DFT results

crystal, space group, system, functional, remark, result
beta-Si3N4, -, Ba-for-Si substitution, HSE06, -, "PL FWHM (300 K, electron capture, initial charge -1) 0.74 eV"
ZnInGaO4, R3m, Nb on In's site, HSE06, -, emission bandwidth at 300 K for hole capture by a center of charge +1 0.67 eV
zinc-blende Ge0.5Si0.5, F-43m, Gd-for-Si substitution, DD-RSH-CAM, not converged with the cell's size; a charge may not be stable; this method missed its lab check on levels, "PL FWHM (300 K, electron capture, initial charge 0) 0.30 eV"
ZnTe, F-43m, Ti on Zn's site, HSE06, this method missed its lab check on levels, "PL FWHM (300 K, electron capture, initial charge +1) 0.25 eV"
B-Ta2O5, -, In-for-Ta substitution, DD-RSH-CAM, -, "PL FWHM (300 K, electron capture, initial charge -1) 0.83 eV"
cubic C, Fd-3m, Mo interstitial defect, DD-RSH-CAM, a lower state may be missing; not converged with the cell's size; this method missed its lab check on levels, "PL FWHM (300 K, electron capture, initial charge +1) 0.51 eV"
monoclinic ordered In0.125Al0.875N, Cm, "Co-for-Al substitution, ordered compound, not a random alloy, Wyckoff site 4b, 4 × N at d_avg = 1.89 Å", HSE06, this method missed its lab check on levels, "PL FWHM (300 K, electron capture, initial charge 0) 0.55 eV"
LiNbO3-type LiTaO3, -, Cu-for-Li substitution, HSE06, this method missed its lab check on levels, emission bandwidth at 300 K for hole capture by a center of charge 0 0.71 eV
monoclinic HfO2, P21/c, Rh-for-Hf substitution, HSE06, -, "PL FWHM (300 K, electron capture, initial charge 0) 0.61 eV"
bixbyite In2O3, Ia-3, "Rh-for-In substitution, 8a site, CN = 6 (O), d_avg = 2.18 Å", HSE06, -, emission bandwidth at 300 K for hole capture by a center of charge 0 0.52 eV
zinc-blende SiC, -, Li-for-Si substitution, HSE06, -, emission bandwidth at 300 K for hole capture by a center of charge -1 0.40 eV
triclinic ordered GeSe0.75S0.25, P-1, "C-for-Ge substitution, ordered alloy, Wyckoff position 2i, coordinated by 3 Se at an average distance of 2.55 Å", DD-RSH-CAM, -, "PL FWHM (300 K, electron capture, initial charge +1) 0.34 eV"